DFT results

the reaction Ti(C6H6)2* → Ti(cyclo[CCHCHCHCHCH])(C6H6)* + H* on Si-terminated C54-TiSi2(111) precovered with 15.4 Si per nm² (slab cell with a surface area of 1.82 nm²) was studied in RPBE//rev-vdW-DF2 (remark: the barrier may be too high, as the path starts above the reactants' lowest state; the layer is metastable; the barrier may be too low, as DFT didn't follow the whole path), where its transition-state energy referenced to the vapour-phase reactant equals 1.18 eV.

Within optB88-vdW//rev-vdW-DF2, the surface reaction MoCl5_ads → MoCl4_ads + Cl_ads on Mo(110) with 8.0 × 10¹⁴ cm⁻² of preadsorbed Cl (slab cell with a surface area of 1.12 nm²) (remark: the same calculation in rev-vdW-DF2 missed its lab check on clean surfaces' barriers; the barrier may be too high, as the path starts above the reactants' lowest state; the layer rearranges into a higher form than its reference, and a lower one may exist; the barrier may be too low, as DFT didn't follow the whole path; any barrier to entering the layer is left out) is found to have a transition-state energy referenced to the vapour-phase reactant of -0.59 eV.

Within RPBE//rev-vdW-DF2, the reaction Cu(acac)2* → Cu(CH3C(O)CHC(CH2)O)(acac)* + H* on Al-terminated θ-CuAl2(001) (acac: acetylacetonate) (remark: it probably has a faster way to split) is found to have a transition-state energy referenced to the vapour-phase reactant of -1.34 eV.

the reaction Ir(C2H4)2(Cp)* → Ir(cyclo[CCHCHCHCH])(C2H4)2* + H* on Ir(211) precovered with 5.5 H per nm² (slab cell with a surface area of 1.82 nm²) was studied in RPBE//rev-vdW-DF2, where its transition-state energy referenced to the vapour-phase reactant equals 1.48 eV.

the reaction RuO3* → RuO2* + O* on Ru(0001) precovered with 5.9 N per nm² (1.02 nm² cell) was studied in RPBE//rev-vdW-DF2 (remark: any barrier to entering the layer is left out), where its transition-state energy referenced to the vapour-phase reactant equals -1.94 eV.

Si2H6* decomposition to SiH3SiH2* and H* on the (111) face of rhodium carrying 1.9 acetylacetonate groups per square nanometer (1.57 nm² cell, acac: acetylacetonate) was studied in RPBE//rev-vdW-DF2 (remark: any barrier to entering the layer is left out; the saddle is mainly another motion than the bond's breaking), where its transition-state energy referenced to the vapour-phase reactant equals 1.24 eV.

the reaction Al(dmap)Cl2* → Al(dmap)Cl* + Cl* on Al/Ni-terminated NiAl(110) (dmap: 1-dimethylamino-2-propoxide) was studied in rev-vdW-DF2 (remark: this method missed its lab check; the saddle has no imaginary mode on a rigid slab; the top lies below the separated reactants or products), where its transition-state energy referenced to the vapour-phase reactant equals -1.70 eV.

the elementary step Si2H6* → SiH3SiH2* + H* on the Si-terminated (210) surface of TiSi (cell with b < c < a) was studied in optB88-vdW//rev-vdW-DF2 (remark: the same calculation in rev-vdW-DF2 missed its lab check; the barrier may be far too high, as the path may not begin at the reactant's lowest pose), where its transition-state energy referenced to the vapour-phase reactant equals -1.28 eV.